DFT results

Calculations on Ni8Zr5Ti3 (I4/mmm) (+2.25% shear strain between [100] and [001]) with DFT (r2SCAN) yield an average DOS within approximately ±0.4 eV of the Fermi level of 1.061 states/eV per atom, a strain energy per atom of 0.666 meV/atom and a stress in shear of 0.627 GPa.
With DFT (r2SCAN), we obtain for MgMoO4 (I41/a) an electron effective mass m* of 1.36 m₀.
With DFT (r2SCAN), we obtain for trigonal CoIrLaO₆ (P312) (external pressure of 2 GPa) an average DOS within approximately ±0.2 eV of the Fermi level of 0.155 states/eV per atom, a spin polarization near E_F of -8.67 % and a largest atomic spin magnetic moment of 1.358 μB.
Calculations on orthorhombic CoIr₅ (Amm2) (parallel magnetic moments) with DFT (PBEsol) yield a cell parameter a of 4.319 angstrom, a cell parameter along the b axis of 8.077 angstrom, a unit-cell edge length c of 4.663 angstrom, a density of 20.83 g/cm^3 and an avg. NN distance r_NN of 2.649 angstrom.
With optB86b-vdW+U, we obtain for cubic ReNiSr₂O₆ (Fm3̄m) an average DOS within approximately ±0.2 eV of the Fermi level of 0.417 states/eV per atom, a spin polarization near E_F of 89.53 % and a largest atomic spin magnetic moment of 1.839 μB.
With SevenNet-0 (machine-learned potential), we obtain for Al5N3As2 (C2) a lowest ω_opt(Γ) (< 0 if imaginary) of 126.1 cm-1.
Calculations on Y6Si2PTe3 (C2/m) with DFT (r2SCAN) yield a cell parameter a of 18.62 angstrom, a cell parameter along the b axis of 4.201 angstrom, a unit-cell edge length c of 8.572 angstrom, a density of 5.142 g/cm^3, an avg. NN distance r_NN of 2.926 angstrom and a conventional-cell β of 104.9 degrees.
Calculations on rhombohedral C₅N₄ (R3c) with HSE06+D3 yield a calculated band gap of 7.66 eV.